Crystal & Symmetry & System & Theory & Remark & Result \\
\hline
La1 Mn12 & I4/mmm & neutral vacant manganese site (12-fold site), 26-atom simulation cell & DFT-PBEsol & doubtful: the cells may be in different spin or electronic states, so their differences needn't come from the stated change & spin polarisation near the Fermi level 0.70 %; net spin moment of the cell 2.575 μB; largest spin moment on one atom 1.513 μB \\
La2 Lu1 O6 Sc1 & P-6m2 & - & r²SCAN+D3(BJ)-ATM & doubtful & hole mass (harmonic mean over directions) 2.207 m_e \\
beta-MoGe$_{2}$ & - & substitutional silicon on the germanium site, 1-in-18 replacement & MACE-MPA-0 (machine-learned potential) & - & substitution energy -0.41 eV \\
NpIr2Si2 & P4/nmm & - & DFT (r2SCAN) & not the ground state & density of states within about 0.4 eV of the Fermi level 0.778 states/eV per atom; spin polarisation near the Fermi level 45.39 %; largest spin moment on one atom 3.526 μB \\
HfTiAg2 & Cmm2 & - & hybrid DFT (HSE06) & - & volume 18.3 Å³/atom \\
Au1 Ga1 Zr1 & P3m1 & neutral vacant gallium site, relative to the pure elements, supercell of 54 atoms & MACE-MPA-0 (machine-learned potential) & - & formation energy 2.07 eV \\
Mg2 O6 W1 Zn1 & R3 & substitutional gold on the magnesium site (site 2 of 2), 1-in-8 replacement & DFT-PBEsol & - & net spin moment of the cell 1 μB; largest spin moment on one atom 0.463 μB \\
Ag1 Al4 Cu3 Ti4 & Amm2 & neutral aluminum antisite on the titanium site (next to 1 Ag, 5 Al, 6 Cu and 4 Ti), 36-atom simulation cell & vdW-DF & doubtful & net spin moment of the cell 8.898 μB \\
Ni8P & I4/mmm & (101) surface, 9.4 Å film & DFT (r2SCAN) & doubtful & work function 4.56 eV \\
Pd5Ag3 & Cmmm & - & DFT-PBEsol & - & volume 15.3 Å³/atom \\
Br1 I1 Nb1 Se2 & P-1 & 2D sheet, number of layers: 2 & DFT (LDA) & doubtful & hole mass (harmonic mean over directions) 1.581 m_e \\
B1 Na3 S3 & C2/c & - & HSEsol & - & calculated widest gap near the Fermi level 3.571 eV; calculated gap between filled and empty levels 3.571 eV \\